First-principles data

crystal; system; functional; remark; equilibrium N-H bond length, charge state 0 [Å]; harmonic N-H stretch wavenumber, charge state 0 [cm^-1]; anharmonic nitrogen-hydrogen stretching wavenumber, charge 0 [cm^-1]; harmonic N–deuterium stretch wavenumber, q = 0 [cm^-1]; N-D stretch frequency including anharmonicity, defect charge 0 [cm^-1]
V_O+NH defect near the interface of orthorhombic-phase HfO2(100) on amorphous SiO2; 0.7 Å into the orthorhombic HfO2 from interface 1; r2SCAN; "one site in one model; this method missed its lab check"; 1.018; 3442; 3285; 2515; 2431